{"formula": "Ni3Al", "sg": "Pm-3m", "case": "L12 structure, in tension along [110], other stresses relaxed", "xc": "DFT-PBEsol", "smallest nickel–nickel separation at maximum stress between atoms that were neighbours at zero strain [Å]": 2.47, "largest separation of initially neighboring nickel atoms at the highest stress reached [Å]": 2.68, "shortest interatomic distance d(Ni–Al) at the highest stress for pairs that were neighbours before straining [Å]": 2.47, "length of the longest original Ni–Al bond at the stress maximum [Å]": 2.68}